Simulation summary

formula, symmetry, functional, calculated Eg [eV]
CsK2Mg2F7 (cesium potassium magnesium fluoride), I4/mmm, DFT-HSE06, 8.66
Au7InAl2, I4/mmm, DFT-HSE06, 0.00
BiSr4PO, I4mm, DFT-HSE06, 1.67
Nb3O5 (niobium oxide), Cc, DFT-HSE06, 0.74
Np2Tc3Ge4 (neptunium technetium germanide), P21/c, DFT-r2SCAN, 0.00
RaH2F4, Fddd, DFT-HSE06, 8.90
GdYZn2As2O2, P4mm, DFT-HSE06, 1.78
Ac2Rh intermetallic, R-3m, r2SCAN+rVV10, 0.00
TlAgRhF6 (thallium silver rhodium fluoride), P312, DFT-HSE06, 1.26
beta-V2Pb3O8, -, DFT-HSE06, 4.14
Y5CoSe4 (yttrium cobalt selenide), I4/m, DFT-HSE06, 0.20
Mg2ZnWO6 (magnesium zinc tungsten oxide), R3, DFT-r2SCAN, 3.39
FeNi3Ir2 intermetallic, P-1, DFT-HSE06, 0.00
RbPbTaO4, P21/m, DFT-r2SCAN, 4.03
YRu2Al10, Cmcm, DFT-r2SCAN, 0.00
Li9NS3, Pm-3m, DFT-HSE06, 3.49